DFT results

formula	space group	case	theory	work function [eV]
orthorhombic ZrTiSi4 (010)	Amm2	t_film = 7.2 Å	GGA-PBEsol	4.41